Computed values

According to DFT-HSE06, the (11-20) face of InAl4P3Sb2 (R3m, rhombohedral) (film thickness 6.2 Å) has an E_surf of 0.70 J/m2.
At the DFT-PBEsol level, RhCoZnSn (F-43m, cubic) shows a lattice parameter a of 6.065 Å, a density of 10.30 g/cm3, an average nearest-neighbor distance ⟨dNN⟩ of 2.626 Å and a minimum nearest-neighbour distance of 2.626 Å.
According to HSE06+D3, the point defect Zn_{Hg} in hexagonal HgO (1 in every 12 substituted) has a cell length c of 8.763 Å, a mean distance between the dopant and its 2 nearest neighbours of 1.915 Å and a relative change in volume per atom of -3.433 %.
According to r2SCAN+D3(BJ), InGa5S6 (P3m1) has a lattice parameter a of 3.632 Å and a cell length c of 23.48 Å.